DFT results

non-crystalline InGaZnO4 formed by cooling at 3 kelvin per picosecond, O atom (bonded to 1 In, 1 Ga and 1 Zn; 2.79 Å from the defect) at an O vacancy holding one H (charge +1; as H on metal; the missing O was bonded to 2 Ga and 1 Zn; nearest metals Ga at 1.8 Å, Ga at 2.0 Å, Zn at 2.7 Å, Zn at 2.9 Å and Zn at 3.2 Å) | LAK on r²SCAN geometries (remark: such values missed their lab check; a learned potential made the glass) | C_Q (e²qQ/h) of ¹⁷O: -4.47 MHz
amorphous In-Ga-Zn oxide (In:Ga:Zn = 5:1:3), O atom (bonded to 4 In; 2.85 Å from the defect) at an O vacancy (charge +2; the missing O was bonded to 2 In and 1 Zn; nearest metals Zn at 2.0 Å, In at 2.4 Å, In at 2.5 Å, In at 3.4 Å and In at 3.5 Å) | HSE06 on r²SCAN geometries (remark: such values missed their lab check; a learned potential made the glass) | C_Q (e²qQ/h) of ¹⁷O: -2.95 MHz